Calculated properties

HSE06+D3 predicts that C8H4N2S2 [P21/c] has a calculated VBM–CBM gap of 3.89 eV.
HISS+SOC predicts that YFeIrSi2 [I-4m2] (+2% biaxial strain in the (001) plane, other dimensions held) has a calculated VBM–CBM gap of 0.00 eV.
DFT-HSE06 predicts that PrScSb [I4/mmm] has a calculated VBM–CBM gap of 0.00 eV.
DFT-PBEsol gives ordered TiIn0.5Al0.5 [P4/mmm] (+1.6% biaxial strain in the (100) plane) a calculated VBM–CBM gap of 0.00 eV.
DFT-HSE06 predicts that HfS2 [Pca21] has a calculated VBM–CBM gap of 1.95 eV. Experiment gives HfS2 (P-3m1) a band gap of 1.96 eV (n-type).
SCAN+rVV10 predicts that Pb4H6Cl10Si4 [P-1] (at 4.5 GPa) has a calculated VBM–CBM gap of 2.04 eV.
WC predicts that C15 TiCr2 (at 16 GPa) has a calculated VBM–CBM gap of 0.00 eV.
DFT (LDA) predicts that a 2D form of ordered W0.5Mo0.5O3 (+2% biaxial strain in its plane) has a calculated VBM–CBM gap of 1.56 eV.
r2SCAN+D3(BJ) gives HfTeHI [R3m] (+6.75% shear strain between [1-100] and [0001]) a calculated VBM–CBM gap of 1.65 eV.
AM05 predicts that SrCu3Ge4O12 [Im-3] has a calculated VBM–CBM gap of 0.72 eV.
DFT-PBEsol predicts that NbPt3 [Pm-3m] (on the lattice of NbIr3) has a calculated VBM–CBM gap of 0.00 eV.
DFT-r2SCAN gives K2CuC2O6 [Fdd2] (at 6 GPa) a calculated VBM–CBM gap of 1.72 eV.